Simulation summary

When TaNpO4 (space group P2/c) is calculated with r2SCAN+U, the mean Bader atomic volume of neptunium is 17.7 Å³, the mean Bader atomic volume of tantalum is 9.6 Å³ and the mean Bader atomic volume of oxygen is 13.3 Å³.

When CoSCl (space group C2/m) is calculated with r2SCAN+rVV10, the mean Bader atomic volume of cobalt is 9.1 Å³, the mean Bader atomic volume of sulfur is 21.4 Å³ and the mean Bader atomic volume of chlorine is 22.0 Å³.

When RuCu2O5 (space group C2/m) is calculated with r2SCAN+U, the mean Bader atomic volume of copper is 9.8 Å³, the mean Bader atomic volume of ruthenium is 12.5 Å³ and the mean Bader atomic volume of oxygen is 14.4 Å³.

We ran r2SCAN on D022-Al3Mg and found that its mean Bader atomic volume of magnesium is 5.9 Å³ and its mean Bader atomic volume of aluminum is 21.1 Å³.